Within r2SCAN+rVV10, a C atom (in C2H5; bonded to 3 H and C; one of 2 alike) of the adsorbed product of the step ZnEt* → Zn* + Et* (earlier: ZnEt2 dissociates at its bond to Et) on pristine aluminum (111) substrate (adsorbed at a surface density of 0.91 × 10¹⁴ per cm²) (remark: the product may have lower forms) is found to have a d_min(C–H) of 1.09 angstrom, a longest C–H bond length of 1.10 angstrom, a C-C bond distance of 1.53 angstrom and a height above the topmost non-hydrogen atom of the adsorbate-free surface of 3.3 angstrom.